Computed values

Task: estimate the PBEsol result for W5Au in Cmmm, no. 65.
Answer: mean density of states in a window of roughly ±0.2 eV centred on EF 0.566 states/eV per atom

Task: estimate the WC result for Ge5C in P3m1, no. 156.
Answer: mean density of states in a window of roughly ±0.2 eV centred on EF 0.086 states/eV per atom

Task: estimate the WC result for Cu2Ag in Fd-3m, no. 227 (on the lattice of Cu2In).
Answer: mean density of states in a window of roughly ±0.2 eV centred on EF 0.337 states/eV per atom

Task: estimate the HSE06 result for BaRhCoP2 in I-4m2, no. 119.
Answer: mean density of states in a window of roughly ±0.2 eV centred on EF 0.389 states/eV per atom, G_Hill 65.22 GPa, Young's modulus (Voigt–Reuss–Hill average) 160.9 GPa, elastic stiffness coefficient c11 213.1 GPa, elastic stiffness coefficient c12 73.01 GPa and elastic stiffness coefficient c13 55.66 GPa